Computed values

| compound | case | method | remark | result |
|---|---|---|---|---|
| Al in place of one Cu atom 1.0 Å below the Al-terminated θ-CuAl2(001) surface | - | rev-vdW-DF2 | this method missed its lab check on pure metals; run without spin, though it may be magnetic | Al-for-Cu substitution energy vs. solid aluminum and copper 0.69 eV; segregation energy E_seg with respect to the same type of site at a depth of 3.5 Å (negative if this site is favoured) -0.18 eV |
| Co in place of one Ta atom 4.6 Å below the Ta(110) surface | - | r2SCAN+rVV10 on rescaled rev-vdW-DF2 geometries | the same calculation in rev-vdW-DF2 missed its lab check on pure metals; a lower magnetic state may have been missed | energy change on replacing one Ta with Co (solid Ta and ferromagnetic solid Co reservoirs) 0.22 eV |
| substitutional F at a site 4.2 Å below the Ru(0001) surface | - | RPBE on rescaled rev-vdW-DF2 geometries | the same calculation in rev-vdW-DF2 missed its lab check on pure metals | incorporation energy of F in place of Ru (F supplied by gaseous HF minus ½ H2, displaced atom going to crystalline Ru) 4.59 eV |
| substitutional Sb at the Co site 4.1 Å below the Al/Co-terminated CoAl(110) surface | - | rev-vdW-DF2 | this method missed its lab check on pure metals | formation energy of substitutional Sb on the Co site relative to SbH3(g) − 3/2 H2(g) and ferromagnetic Co(s) 3.09 eV |
| substitutional P at the Ni site 4.2 Å below the Al/Ni-terminated NiAl(110) surface | - | RPBE on rescaled rev-vdW-DF2 geometries | the same calculation in rev-vdW-DF2 missed its lab check on pure metals | formation energy of substitutional P on the Ni site relative to PH3(g) − 3/2 H2(g) and ferromagnetic Ni(s) 2.30 eV |
| Ti substituting for one Al atom at a depth of 2.1 Å in Al/Ru-terminated RuAl(110) | - | r2SCAN+rVV10 on rescaled rev-vdW-DF2 geometries | the same calculation in rev-vdW-DF2 missed its lab check on pure metals; the slab may have a lower magnetic state | Ti-for-Al substitution energy vs. solid titanium and aluminum -0.71 eV; segregation energy E_seg with respect to the same type of site at a depth of 4.2 Å (negative if this site is favoured) -0.04 eV |
| Ru substituting for Ta in amorphous Ta4N | avg. over sites | PBEsol on r2SCAN geometries | not checked against measurements; a learned potential made the glass | E_sub (vs. bulk Ru and bulk Ta) 0.17 eV |
| As in place of one Si atom 4.5 Å below the Si-terminated hexagonal MoSi2(10-11) surface | - | r2SCAN+rVV10 on rescaled rev-vdW-DF2 geometries | the same calculation in rev-vdW-DF2 missed its lab check on pure metals | E_form(As_Si) with respect to AsH3(g) − 3/2 H2(g) and solid Si 0.29 eV |
| substitutional Ti at a site 4.3 Å below the Rh(111) surface | - | RPBE on rescaled rev-vdW-DF2 geometries | the same calculation in rev-vdW-DF2 missed its lab check on pure metals | Ti-for-Rh substitution energy vs. solid titanium and rhodium -2.32 eV |
| substitutional C at the Si site 2.5 Å below the Ni/Si-terminated NiSi(111) surface | b < a < c setting | RPBE on rescaled rev-vdW-DF2 geometries | the same calculation in rev-vdW-DF2 missed its lab check on pure metals; metastable, as a structure with a displaced host atom lies lower | energy cost of replacing one silicon atom by carbon, relative to gaseous CH4 less 2 H2 and to solid silicon 4.47 eV; segregation energy E_seg with respect to the same type of site at a depth of 4.9 Å (negative if this site is favoured) -0.17 eV |
| Si-terminated NbSi2(10-12) slab with O substituted at one Si site 0.4 Å below the surface | oxygen relaxes away from the ideal site | RPBE on rescaled rev-vdW-DF2 geometries | the same calculation in rev-vdW-DF2 missed its lab check on pure metals | E_sub (O from H2O(g) − H2(g), Si to Si(s)) -0.28 eV; segregation energy E_seg with respect to the same type of site at a depth of 4.1 Å (negative if this site is favoured) -3.32 eV |
| Ga in place of one Cu atom 5.4 Å below the Cu(100) surface | - | BEEF-vdW on rescaled rev-vdW-DF2 geometries | the same calculation in rev-vdW-DF2 missed its lab check on pure metals | E_form(Ga_Cu) with respect to GaH3(g) − 3/2 H2(g) and solid Cu -1.73 eV |
| Ni-terminated δ-Ni2Si(100) with As substituted for one Si atom 0.6 Å below the surface | axis convention b < a < c, As relaxes away from the substitutional site | RPBE on rescaled rev-vdW-DF2 geometries | the same calculation in rev-vdW-DF2 missed its lab check on pure metals; the clean slab may be magnetic | E_form(As_Si) with respect to AsH3(g) − 3/2 H2(g) and solid Si -0.56 eV |
| I in place of one Si atom 6.1 Å below the Si-terminated CoSi2(111) surface | - | r2SCAN+rVV10 on rescaled rev-vdW-DF2 geometries | the same calculation in rev-vdW-DF2 missed its lab check on pure metals; the thin clean slab is slightly more stable with its upper planes slid | incorporation energy of I in place of Si (I supplied by gaseous HI minus ½ H2, displaced atom going to crystalline Si) 3.80 eV |
| Cl in place of one Mo atom 2.5 Å below the Mo(111) surface | - | RPBE on rescaled rev-vdW-DF2 geometries | the same calculation in rev-vdW-DF2 missed its lab check on pure metals | incorporation energy of Cl in place of Mo (Cl supplied by gaseous HCl minus ½ H2, displaced atom going to crystalline Mo) 4.70 eV; segregation energy E_seg with respect to the same type of site at a depth of 5.2 Å (negative if this site is favoured) 0.09 eV |
| Si-terminated PtSi(011) slab with Cl substituted at one Si site 3.1 Å below the surface | b < a < c setting | RPBE on rescaled rev-vdW-DF2 geometries | the same calculation in rev-vdW-DF2 missed its lab check on pure metals | incorporation energy of Cl in place of Si (Cl supplied by gaseous HCl minus ½ H2, displaced atom going to crystalline Si) 3.62 eV; segregation energy E_seg with respect to the same type of site at a depth of 5.1 Å (negative if this site is favoured) 0.14 eV |
| C in place of one Pd atom 3.9 Å below the Pd(100) surface | C relaxes off the site | RPBE on rescaled rev-vdW-DF2 geometries | the same calculation in rev-vdW-DF2 missed its lab check on pure metals | energy cost of replacing one palladium atom by carbon, relative to gaseous CH4 less 2 H2 and to solid palladium 2.52 eV |
| substitutional Pt at the Si site 0.6 Å below the Co/Si-terminated CoSi(100) surface | - | BEEF-vdW on rescaled rev-vdW-DF2 geometries | the same calculation in rev-vdW-DF2 missed its lab check on pure metals; the clean slab may be magnetic | Pt-for-Si substitution energy vs. solid platinum and silicon 1.48 eV |
| Si-terminated TaSi2(10-12) with one Ta atom 4.2 Å below the surface replaced by Mg | - | r2SCAN+rVV10 on rescaled rev-vdW-DF2 geometries | the same calculation in rev-vdW-DF2 missed its lab check on pure metals | Mg-for-Ta substitution energy vs. solid magnesium and tantalum 3.05 eV |
| substitutional Ta at a site 2.3 Å below the Pt(111) surface | - | RPBE on rescaled rev-vdW-DF2 geometries | the same calculation in rev-vdW-DF2 missed its lab check on pure metals | Ta-for-Pt substitution energy vs. solid tantalum and platinum -3.86 eV; segregation energy E_seg with respect to the same type of site at a depth of 4.6 Å (negative if this site is favoured) -0.29 eV |
| Si-terminated Mo3Si(110) with one Mo atom 0.6 Å below the surface replaced by F | fluorine relaxes away from the ideal site | BEEF-vdW on rescaled rev-vdW-DF2 geometries | the same calculation in rev-vdW-DF2 missed its lab check on pure metals; metastable, as the impurity lies lower away from the site | incorporation energy of F in place of Mo (F supplied by gaseous HF minus ½ H2, displaced atom going to crystalline Mo) 1.63 eV; segregation energy E_seg with respect to the same type of site at a depth of 4.1 Å (negative if this site is favoured) -1.83 eV |
| Si/Ti-terminated (131) surface of C54-type TiSi2 containing one As-on-Ti point defect 4.6 Å deep | a < b < c setting | rev-vdW-DF2 | this method missed its lab check on pure metals | E_form(As_Ti) with respect to AsH3(g) − 3/2 H2(g) and solid Ti 3.09 eV |
| Si-terminated NiSi2(111) slab with Mo substituted at one Si site 3.0 Å below the surface | molybdenum relaxes away from the ideal site | r2SCAN+rVV10 on rescaled rev-vdW-DF2 geometries | the same calculation in rev-vdW-DF2 missed its lab check on pure metals | Mo-for-Si substitution energy vs. solid molybdenum and silicon 1.20 eV; segregation energy E_seg with respect to the same type of site at a depth of 4.6 Å (negative if this site is favoured) 0.10 eV |
| Ni substituting for one W atom at a depth of 3.1 Å in Si-terminated tetragonal WSi2(112) | - | RPBE on rescaled rev-vdW-DF2 geometries | the same calculation in rev-vdW-DF2 missed its lab check on pure metals | energy change on replacing one W with Ni (solid W and ferromagnetic solid Ni reservoirs) 0.77 eV; segregation energy E_seg with respect to the same type of site at a depth of 5.1 Å (negative if this site is favoured) -0.53 eV |
| Ni_Al in the surface plane of γ-TiAl(110) (Al termination) | indexed on the four-atom unit cell | rev-vdW-DF2 | this method missed its lab check on pure metals | energy change on replacing one Al with Ni (solid Al and ferromagnetic solid Ni reservoirs) 0.35 eV; segregation energy E_seg with respect to the same type of site at a depth of 5.5 Å (negative if this site is favoured) 0.00 eV |
| B substituting for one Si atom at a depth of 1.4 Å in Si-terminated RhSi(011) (MnP structure) | b < a < c setting | RPBE on rescaled rev-vdW-DF2 geometries | the same calculation in rev-vdW-DF2 missed its lab check on pure metals | E_form(B_Si) with respect to BH3(g) − 3/2 H2(g) and solid Si 0.92 eV; segregation energy E_seg with respect to the same type of site at a depth of 4.2 Å (negative if this site is favoured) -0.14 eV |
| Mo on Ru's site in amorphous Ru50Ta50 | mean over sites | RPBE on r2SCAN geometries | not checked against measurements; a learned potential made the glass; only 2 sites gave a value | E_sub (vs. bulk Mo and bulk Ru) 0.63 eV |
| B_Ta defect at a depth of 0.9 Å in N-terminated ε-TaN(10-11) | boron relaxes away from the ideal site | r2SCAN+rVV10 on rescaled rev-vdW-DF2 geometries | the same calculation in rev-vdW-DF2 missed its lab check on pure metals | E_form(B_Ta) with respect to BH3(g) − 3/2 H2(g) and solid Ta 1.21 eV; segregation energy E_seg with respect to the same type of site at a depth of 3.3 Å (negative if this site is favoured) -1.76 eV |
| substitutional Cu at the Sc site 4.9 Å below the Al/Sc-terminated Al3Sc(111) surface | - | r2SCAN+rVV10 on rescaled rev-vdW-DF2 geometries | the same calculation in rev-vdW-DF2 missed its lab check on pure metals | Cu-for-Sc substitution energy vs. solid copper and scandium 2.80 eV |
| Ge in place of one Si atom 1.5 Å below the Si-terminated IrSi(011) surface | axes b < a < c | BEEF-vdW on rescaled rev-vdW-DF2 geometries | the same calculation in rev-vdW-DF2 missed its lab check on pure metals | Ge-for-Si substitution energy vs. solid germanium and silicon 0.85 eV; segregation energy E_seg with respect to the same type of site at a depth of 4.5 Å (negative if this site is favoured) -0.05 eV |
| single substitutional Zn impurity in the surface plane of W(110) | - | BEEF-vdW on rescaled rev-vdW-DF2 geometries | the same calculation in rev-vdW-DF2 missed its lab check on pure metals | Zn-for-W substitution energy vs. solid zinc and tungsten -0.22 eV; segregation energy E_seg with respect to the same type of site at a depth of 4.4 Å (negative if this site is favoured) -1.42 eV |
| ferromagnetic Ni(100) with one Ni atom at a depth of 5.2 Å replaced by B | - | BEEF-vdW on rescaled rev-vdW-DF2 geometries | the same calculation in rev-vdW-DF2 missed its lab check on pure metals | formation energy of substitutional B on the Ni site relative to BH3(g) − 3/2 H2(g) and ferromagnetic Ni(s) -0.11 eV |